{"compound": "Si4O5N2 glass", "system": "reaction Si-N + HF → Si-F + H-N of one molecule with one Si-N bond, one site chosen for a low-lying TS, d(Si–N) = 1.62 Å, ∠Si–N–Si = 142°, 4 N on the attacked Si, 2 Si on the leaving N", "method": "PBE0-D3(BJ) on r2SCAN+rVV10 geometries", "remark": "not checked against measurements; a learned potential made the glass", "energy of the pre-reaction complex relative to the gas-phase molecule and the bare glass [eV]": -0.48}
{"compound": "fluorosilicate glass (SiOF) with 7% F (modelled as Si36F8O68)", "system": "reaction Si-F + H2 → Si-H + HF of one molecule with one Si-F bond, at one 1.58 Å bond picked as typical, with the attacked Si bonded to F at 1.58, O at 1.61, O at 1.61 and O at 1.61 Å, and the leaving F to 1 Si", "method": "rev-vdW-DF2 on r2SCAN+rVV10 geometries", "remark": "not checked against measurements; the glass is a bond-switching model", "energy of the pre-reaction complex relative to the gas-phase molecule and the bare glass [eV]": -0.12}
{"compound": "hydrogenated amorphous silicon-carbon alloy (a-SiC:H) with 42 at.% H (model composition Si40C44H60)", "system": "reaction Si-C + H2O → Si-OH + H-C of one molecule with one Si-C bond, single typical site, bond length 1.86 Å, target Si coordination: 1 H and 3 C, leaving C coordination: 4 Si, angles to the bond at C: 95°, 104°, 109°", "method": "r2SCAN+rVV10", "remark": "not checked against measurements; the glass is a bond-switching model", "energy of the pre-reaction complex relative to the gas-phase molecule and the bare glass [eV]": -0.29}
{"compound": "non-crystalline silicon oxycarbide containing 9 atom % C but no H (simulation cell Si42C10O64)", "system": "reaction Si-O + NH3 → Si-NH2 + H-O of one molecule with one Si-O bond, at a typical Si–O–Si linkage of 122°, breaking bond 1.61 Å, target Si bonded to 4 O, leaving O to 2 Si", "method": "PBE0-D3(BJ) on r2SCAN+rVV10 geometries", "remark": "not checked against measurements; the glass is a bond-switching model", "energy of the pre-reaction complex relative to the gas-phase molecule and the bare glass [eV]": -0.44}
{"compound": "a-SiO_x with x = 1.5 (simulation cell: Si44O66)", "system": "reaction Si-O + HF → Si-F + H-O of one molecule with one Si-O bond, one Si–O–Si linkage of 121° picked for low TS energy, reacting bond 1.66 Å, with 3 O and 1 Si on the attacked Si and 2 Si on the leaving O", "method": "r2SCAN on r2SCAN+rVV10 geometries", "remark": "not checked against measurements; the glass is a bond-switching model", "energy of the pre-reaction complex relative to the gas-phase molecule and the bare glass [eV]": -0.40}
{"compound": "porous carbon-doped oxide (SiCOH) with a methyl-to-silicon ratio of 2:3 (Si27C18O45H54 supercell)", "system": "reaction Si-O + NH3 → Si-NH2 + H-O of one molecule with one Si-O bond, for one 1.64 Å Si–O bond selected for low transition-state energy, attacked Si coordinated by 3 O and 1 C, leaving O by 2 Si, Si–O–Si angle 131°", "method": "rev-vdW-DF2 on r2SCAN+rVV10 geometries", "remark": "not checked against measurements; the glass is a bond-switching model", "energy of the pre-reaction complex relative to the gas-phase molecule and the bare glass [eV]": -0.27}
{"compound": "InGaZnO4 glass", "system": "reaction Ga-O + H2 → Ga-H + H-O of one molecule with one Ga-O bond, single representative site, bond length 2.01 Å, nearest neighbors 5 O for the attacked Ga and 2 Ga and 2 Zn for the leaving O, whose other bonds lie at 89°, 106° and 126° to the breaking bond", "method": "r2SCAN on r2SCAN+rVV10 geometries", "remark": "not checked against measurements; a learned potential made the glass; other bonds change too; the search is unsure in glasses with a metal", "energy of the pre-reaction complex relative to the gas-phase molecule and the bare glass [eV]": 1.92}
{"compound": "amorphous Hf2Si2O5N2", "system": "reaction Si-N + NH3 → Si-NH2 + H-N of one molecule with one Si-N bond, at one 1.72 Å bond picked as typical, with the attacked Si bonded to 2 O and 2 N, and the leaving N to 3 Si at angles of 109° and 128° to the bond", "method": "r2SCAN+rVV10", "remark": "not checked against measurements; a learned potential made the glass; the search is unsure in glasses with a metal", "energy of the pre-reaction complex relative to the gas-phase molecule and the bare glass [eV]": 0.26}